{"compound": "the gas-phase dissociative electron attachment e⁻ + HfCpF2 → HfF2⁻ + Cp", "method": "CCSD(T)//ωB97X-D3(BJ)", "remark": "not checked against measurements", "thermodynamic threshold (T = 0 K) [eV]": 3.42}
{"compound": "gas-phase reaction AlH3(C2H4)⁻ → AlH2(C2H4) + H⁻", "method": "ωB97M-V//ωB97X-D3(BJ)", "remark": "not checked against measurements", "dissociation energy (T = 0 K) [eV]": 2.81}
{"compound": "surface reaction CCO_ads → C2_ads + O_ads on single-crystal Cu(111)", "method": "r2SCAN+rVV10//rev-vdW-DF2", "remark": "the same calculation in rev-vdW-DF2 missed its lab check", "energy barrier for the surface reaction from the adsorbed initial state [eV]": 3.01}
{"compound": "low-density amorphous InGaZnO4 (5.53 g/cm³)", "system": "Zn atom (bonded to 4 O; 3.77 Å from the defect) at an O vacancy (charge +2; the missing O was bonded to 1 Ga and 3 Zn; nearest metals Ga at 2.3 Å, Zn at 2.6 Å, Zn at 3.1 Å, Zn at 3.5 Å and Ga at 3.6 Å)", "method": "HSE06 on r2SCAN geometries", "remark": "such values missed their lab check; a learned potential made the glass; the sign means little, as η is near 1", "⁶⁷Zn NMR quadrupolar coupling parameter C_Q [MHz]": 24.4}
{"compound": "gaseous AlCl(PH3)", "system": "name: chloro(phosphine)aluminium", "method": "ωB97X-D3(BJ)", "distance between Al and Cl [Å]": 2.179, "distance between Al and P [Å]": 3.103, "Cl-Al-P bond angle [deg]": 76}
{"compound": "a-HfO2 with a surface OH coverage of 6.7 per nm²", "system": "(cyclopentadienyl)tris(dimethylamido)hafnium adsorbed on a full inhibitor layer of butylamine (bound by BuNH2 + OH* → C4H10N* + H2O; 4.2 per nm²), less one molecule per cell,, lateral cell area: 1.19 nm²", "method": "rev-vdW-DF2//r2SCAN+rVV10", "remark": "not checked against measurements; one patch of a glass that a learned potential made", "energy of molecular adsorption, with negative values meaning bound [eV]": -0.72}
{"compound": "NH2⁻ + TaCl2 fragmentation channel of gas-phase TaCl2(NH2)⁻", "method": "ωB97M-V//ωB97X-D3(BJ)", "remark": "not checked against measurements; a ground state's spin is unsure", "dissociation energy (T = 0 K) [eV]": 4.72}
{"compound": "beta-Si3N4", "space_group": "P63/m", "system": "Ti on Si's site next to interstitial H, charge -1", "method": "DFT (r2SCAN)", "average Bader charge of 2 N atoms 2.9 Å from the defect center [e]": -2.30, "q_Bader(Si) for one atom 3.0 Å from the defect center [e]": 3.09, "average Bader charge of 2 Si atoms 3.1 Å from the defect center [e]": 3.08, "average Bader charge of 2 Si atoms 3.2 Å from the defect center [e]": 3.09}
{"compound": "gas-phase dissociation HNEt2 → CH3CH2NHCH2CH2 + H", "system": "parent molecule: diethylamine", "method": "ωB97M-V//ωB97X-D3(BJ)", "remark": "not checked against measurements", "bond dissociation energy at 0 K [eV]": 4.30}
{"compound": "amorphous mixed oxide of indium, gallium and zinc in the atomic proportions 2:1:1", "system": "O atom (bonded to 2 In, 1 Ga and 1 Zn at 2.03 to 2.22 Å), quenched, defect-free, sample ID 1", "method": "r2SCAN with semicore states", "remark": "such values missed their lab check; a learned potential made the glass", "¹⁷O QCC (C_Q) [MHz]": -2.97}
{"compound": "added Ru atom in a-Ti38B25N37", "system": "initially placed in the largest voids and relaxed, averaged over sites", "method": "DFT (r2SCAN)", "remark": "this method missed its lab check; a learned potential made the glass; single hops understate the barrier to diffusion", "lowest barrier for a single hop [eV]": 1.67, "E_sol(TS) of the lowest-barrier hop, ref. bulk Ru [eV]": 2.24}
{"compound": "diamond-cubic Ge", "space_group": "Fd-3m", "system": "Cu on Ge's site", "method": "hybrid DFT (HSE06)", "remark": "an unsure finite-size correction; spin-orbit coupling matters here, and is left out; less sure for a partly filled d or f shell; a charge may not be stable; a less sure level; this method missed its lab check", "(-1/-2) defect level above the top of the valence band [eV]": 0.48, "(-1/-2) defect level below the bottom of the conduction band [eV]": 0.28, "lab value": "Ge (Fd-3m): defect level above the valence band 0.32 eV (for Cu, double acceptor, doubly charged Cu2- level), defect level below the conduction band 0.26 eV (for Cu, acceptor, substitutional, 2-/3-, Hall vs temperature)"}
{"compound": "Al(CH3)2* fragmentation step giving Al(CH3)* + CH3* on an Mo(111) slab", "method": "RPBE//rev-vdW-DF2", "remark": "this method puts whole depositions too far uphill", "reaction energy for separately adsorbed reactants and products [eV]": 0.02}
{"compound": "h-BN-like Al0.67Sc0.33N with 8.33% Y substitution on the cation sublattice, layers constrained to be planar", "system": "epitaxially strained to the (0001) plane of the wurtzite phase at -1% biaxial strain, single Al28Sc16Y4N48 SQS", "method": "r2SCAN+rVV10", "average Bader charge of Al [e]": 2.51, "average Bader charge of Sc [e]": 1.85, "average Bader charge of Y [e]": 1.92, "average Bader charge of N [e]": -2.24}
{"compound": "reactant complex of the gas-phase reaction Hf(N(CH3)2)3Cp + Si(OH)(NH2)3 → Hf(OSi(NH2)3)(N(CH3)2)3 + CpH", "system": "singlet; second reactant: a molecular model of a silanol on nitride; surface modeled: silicon nitride", "method": "PW6B95-D3(BJ)//ωB97X-D3(BJ)", "remark": "not checked against measurements", "enthalpy minus the summed enthalpies of the isolated reactants, all at 298 K [kJ/mol]": -37.8}
{"compound": "amorphous mixed oxide of indium, gallium and zinc in the atomic proportions 4:1:1", "system": "In atom (neighbours O at 2.05, 2.11, 2.14, 2.23 and 2.26 Å; nearest metal In at 3.14 Å; 2.35 Å from the defect) at an O vacancy (charge +1; the missing O was bonded to 4 In; nearest metals In at 2.2 Å, In at 2.2 Å, In at 2.3 Å, In at 2.7 Å and In at 3.8 Å)", "method": "HSE06 on r2SCAN geometries", "remark": "not checked against measurements; a learned potential made the glass; it may ionize in a larger cell; this method's Ga and In couplings were 30 to 70% too small in two measured radicals; the isotropic part lacks core polarization; this form is never the stable one in HSE06", "¹¹⁵In hyperfine tensor average (A_xx + A_yy + A_zz)/3 [MHz]": 387, "principal value of A(¹¹⁵In) with the smallest magnitude [MHz]": 374, "principal ¹¹⁵In hyperfine coupling constant of intermediate magnitude [MHz]": 375, "largest-magnitude principal value of the ¹¹⁵In hyperfine tensor [MHz]": 411}
{"compound": "gas-phase dissociative ionization e⁻ + Co(NMe2)2 → Co(NMe2) + NMe2⁺ + 2 e⁻", "method": "B2GP-PLYP-D3(BJ)//ωB97X-D3(BJ)", "remark": "not checked against measurements; a ground state's spin is unsure; the ion is taken intact, though it has a lower isomer", "thermodynamic threshold (T = 0 K) [eV]": 11.99}
{"compound": "gaseous ZnPh", "system": "name: phenylzinc", "method": "ωB97M-V without VV10//ωB97X-D3(BJ)", "electric dipole moment [D]": 0.07}
{"compound": "gas-phase insertion reaction of SiF2 with SiH2Cl2 giving SiHCl2SiHF2", "method": "PBE0-D3(BJ)//ωB97X-D3(BJ)", "ΔH_r(T = 298 K) [kJ/mol]": -130.1}
{"compound": "ZrO2 in the polar orthorhombic phase (space group Pca2_1, No. 29) with uncompensated V_O on 3.12% of O sites", "system": "(001) film, ε_biaxial = -2%, Zr32O62 per cell", "method": "r2SCAN+rVV10", "average Bader charge of Zr [e]": 2.61, "average Bader charge of O [e]": -1.35}
{"compound": "In/Ta co-substituted Pca2₁ Hf0.5Zr0.5O2 (In on 3.12% of cation sites, Ta on 3.12% of cation sites)", "system": "relaxed lattice parameters and positions (zero stress), one Hf15Zr15InTaO64 SQS, no configurational averaging", "method": "DFT (LDA)", "ε_r^S (static, mean)": 22.9, "static dielectric constant along the long a axis at fixed strain": 20.3, "strain-clamped static dielectric constant ε_bb": 25.2, "static relative permittivity ε_r along the polar c-axis at constant strain": 23.1}
{"compound": "an O vacancy holding one H in amorphous In-Ga-Zn oxide (In:Ga:Zn = 1:4:1)", "system": "mean over sites", "method": "HISS", "remark": "a learned potential made the glass; not checked against measurements; some of its traps are shallow in r2SCAN, and may ionise in a larger cell", "(+1/-1) defect level below the bottom of the conduction band [eV]": -0.22, "energy of the conduction band minimum relative to the (+1/-1) transition level, after any downhill hop at each charge [eV]": -0.29}
{"compound": "gas-phase dissociation V(O)Me2⁺ → V(O)Me⁺ + CH3", "method": "ωB97M-V//ωB97X-D3(BJ)", "remark": "not checked against measurements", "dissociation energy (T = 0 K) [eV]": 2.08}
{"compound": "adsorbed TaBr4 species on the N-terminated (10-11) facet of ε-phase TaN", "method": "detailed balance with unit sticking on rev-vdW-DF2", "remark": "this method missed its lab check on binding energies; some starts fell apart, so it may be short-lived", "log10 of the rate constant for desorption in s⁻¹ at 200 °C": -38.5, "log10 of the rate constant for desorption in s⁻¹ at 300 °C": -28.6, "log10 of the rate constant for desorption in s⁻¹ at 400 °C": -21.6}
{"compound": "Al3Y", "space_group": "P6_3/mmc, no. 194", "system": "Y-site vacancy", "method": "PBEsol + transition-state theory with r2SCAN vibrations", "remark": "the same calculation in r2SCAN missed its lab check on diffusion in compounds; a lower path may exist; an unusually large prefactor, for which the harmonic approximation is untested", "log10 of the defect diffusivity in the basal plane in cm²/s at 300 °C": -28.2}
{"compound": "gas-phase dissociative ionization e⁻ + PH2Ph → PH2⁺ + Ph + 2 e⁻", "method": "B2GP-PLYP-D3(BJ)//ωB97X-D3(BJ)", "remark": "not checked against measurements", "thermodynamic threshold (T = 0 K) [eV]": 13.29}
{"compound": "wurtzite-structure AlN with 33.3% of its cation sites occupied by Sc", "system": "(0001) thin film under -1% biaxial strain, one quasirandom Al32Sc16N48 supercell", "method": "DFT (r2SCAN)", "remark": "not checked against measurements", "unit-cell dimension a [Å]": 3.231, "unit-cell dimension along the c axis [Å]": 5.073}
{"compound": "InF3(01-12)", "system": "reaction In* + 3 F* + 2 HNMe2(g) → In vacancy + InF(NMe2)2(g) + 2 HF(g) at a top In atom (originally bonded to 6 F), lateral cell area of 1.17 nm²", "method": "HSE06-D3(BJ)//r2SCAN+rVV10", "remark": "r2SCAN+rVV10 missed its lab check on which materials etch", "total reaction energy per atom removed [eV]": 5.71}
{"compound": "[NbO(OH)2(H2O)3]⁺ dissolved in water", "system": "distorted octahedral structure, 2S + 1 = 1", "method": "B3LYP-D4/C-PCM with no outer waters", "r(O–H) for the most positive H [Å]": 0.972, "zero-point energy [kJ/mol]": 267.8, "Nb coordination number": 6}
{"compound": "second intermediate in the aqueous cleavage of the Si-Ge bond of SiH2F-GeH3 (a cluster model of SiGe) by F⁻", "system": "3 further explicit waters, etchant at 1 mol/L, associative path; at this point: adduct", "method": "B3LYP-D4/C-PCM", "distance between the central Si and the leaving Ge [Å]": 2.531, "new Si–O bond length [Å]": 2.210, "angle between the newly formed bond and the leaving-group bond [deg]": 85}
{"compound": "hydroxylated (101) face of α-cristobalite SiO2 with 4.9 OH nm⁻² present as single silanols", "system": "band of the bend of OH bonded to Si (mixed with the motion of the slab's own bonds; Si-O stretch of OH bonded to Si; the higher in wavenumber of 2 such; 4 modes per cell) at the reacting site before the step O-H* + Hf(OMe)4 → O-Hf(OMe)3* + MeOH, lateral cell size 1.6 nm²", "method": "r2SCAN+rVV10", "remark": "not checked against measurements", "I_IR per cell (E ⊥ surface) [km/mol]": 130}
{"compound": "diamond cubic Si", "space_group": "Fd-3m", "system": "Se on Si's site", "method": "hybrid DFT (HSE06)", "zero-phonon transition energy for electron capture by the q = +2 defect [eV]": 0.65}